Simulation summary

Crystal	Case	Method	Remark	Defect-induced increase in the s-electron population of the atom's sphere
amorphous In-Ga oxide (In:Ga = 1:2)	Ga atom (with a share of the trapped electrons; neighbours O at 1.85, 1.86 and 2.00 Å; nearest metal In at 2.79 Å; 1.47 Å from the defect) at an O vacancy (charge 0; the missing O was bonded to 2 In and 1 Ga; nearest metals Ga at 1.5 Å, In at 1.8 Å, In at 2.3 Å, Ga at 3.4 Å and Ga at 3.4 Å)	r2SCAN	a learned potential made the glass	0.08
amorphous In-Ga-Zn oxide (In:Ga:Zn = 5:1:6)	In atom (with a share of the trapped electrons; neighbours O at 2.05, 2.18 and 2.18 Å; nearest metal In at 2.89 Å; 1.56 Å from the defect) at an O vacancy (charge 0; the missing O was bonded to 2 In and 2 Zn; nearest metals In at 1.6 Å, In at 1.9 Å, Zn at 2.3 Å, Zn at 2.7 Å and Zn at 2.9 Å)	r2SCAN	a learned potential made the glass	0.14